First-principles data

formula; symmetry; case; measured; theory; remark; result
PtZrVS6; P3m1; lattice fixed to that of HfZrPtS6; -; LDA; -; "near-Fermi-level density of states (DOS, window half-width ≈ 0.2 eV) 0.404 states/eV per atom; spin polarization around the Fermi energy 78.16 %; maximum local spin moment 1.145 μB"
CaSb2TiO6; R3; -; -; rev-vdW-DF2+U; doubtful; hole eff. mass (directional harmonic avg.) 5.949 m_0
Pt; Fm-3m; +2% uniaxial strain along [001]; "unstrained Pt (Fm-3m): plasma energy = 6.6 eV (300 K, infrared Drude fit); unstrained Pt (fcc, Fm-3m): plasma energy = 5.15 eV (optical)"; OFR2; -; "near-Fermi-level density of states (DOS, window half-width ≈ 0.2 eV) 1.795 states/eV per atom; average Fermi velocity 4.252 10⁵ m/s; ħω_p (directional average) 8.807 eV; in-plane Drude plasma frequency 8.819 eV; free-carrier plasma energy in the c direction 8.785 eV; direction-averaged resistivity scaling figure of merit (ρ_0λ) 3.543 10⁻¹⁶ Ω m²"
B8 aluminum phosphide; -; pressure: 4 GPa; -; HSE12s; -; lowest zone-center optical phonon frequency (negative if imaginary) 203.4 cm⁻¹
TiV2MoO6; R3; -2.4% biaxial strain in the (11-20) plane; -; PBEsol; -; lowest zone-center optical phonon frequency (negative if imaginary) 132.9 cm⁻¹
NaSbO2; C2/c; -; -; PBEsol; -; electron effective mass 0.40 m_0
IrGe2; Pnnm; -; -; PBEsol; -; enthalpy of formation -0.3 eV atom⁻¹
indium monoxide; I4/mmm; pressure: 2 GPa; -; M06-HF; -; calculated min. direct gap 8.016 eV